First-principles data

DFT (PBEsol) predicts that the (110) surface of V2Pd5 (C2/c) (8.7 Å film) has a surface energy of 1.94 J m⁻².
HSE06 hybrid DFT gives Ir$_4$Rh$_4$Ni(100) surface (I4/mmm) (thickness t = 8.0 Å) (remark: doubtful: it includes the strain energy of another functional's geometry) a surface energy of 3.08 J m⁻².
PET-MAD-S 1.6 (machine-learned potential) predicts that the (100) surface of YIrPtSi2 (P4/nmm) (8.2 Å film) has a surface energy of 1.81 J m⁻².
EAM (force field) predicts that Co$_8$Au(001) surface (I4/mmm) (thickness t = 7.1 Å) has a surface energy of 1.92 J m⁻².
DFT (PBEsol) gives Hf$_2$ZrCoCu$_2$Al$_3$(110) surface (Amm2) (thickness t = 7.5 Å) a surface energy of 2.45 J m⁻².
r2SCAN meta-GGA predicts that Zr$_2$Sb(100) surface (I4/mmm) (thickness t = 6.1 Å) has a surface energy of 1.59 J m⁻².
r2SCAN meta-GGA predicts that Hf$_2$N$_2$O(010) surface (P2$_1$/m) (thickness t = 3.4 Å) has a surface energy of 1.44 J m⁻².
HSE06 hybrid DFT predicts that YAgS$_2$(11$\bar{2}$0) surface (P3m1) (thickness t = 10.0 Å) has a surface energy of 0.60 J m⁻².
DFT (PBEsol) gives the (010) surface of Ag2Cr2SnS6 (C2/m) (10.7 Å film) a surface energy of 0.59 J m⁻².
DFT (PBEsol) gives SrH$_2$PbO$_2$Br$_2$(010) surface (Cm) (thickness t = 8.1 Å) a surface energy of 0.41 J m⁻².
HSE06 hybrid DFT gives SrCa$_2$Ga$_2$(100) surface (I4/mmm) (thickness t = 7.3 Å) (remark: doubtful: it includes the strain energy of another functional's geometry) a surface energy of 0.55 J m⁻².
HSE06 hybrid DFT gives MgScZnIn(110) surface (F$\bar{4}$3m) (thickness t = 21.6 Å) (remark: doubtful: it includes the strain energy of another functional's geometry) a surface energy of 0.88 J m⁻².